| Compound | Space group | Case | Method | Remark | Carbon-13 contact hyperfine coupling [MHz] | Dipolar ¹³C hyperfine coupling constant T (A∥ = a_iso + 2T) [MHz] |
|---|---|---|---|---|---|---|
| 4H-SiC | P63mc | Ti on Si's site next to a vacancy of Si, 4H polytype, charge -3, spin 1/2, on the hexagonal site of Si and the quasi-cubic site of Si, about C1 symmetry, nucleus: C with 4 Si at 1.88 to 1.91 Å, 2.92 Å from the atom with the most spin | r²SCAN on HSE06 geometries | in a test radical the isotropic part was over 25% off the all-electron value | 19.6 | 3.74 |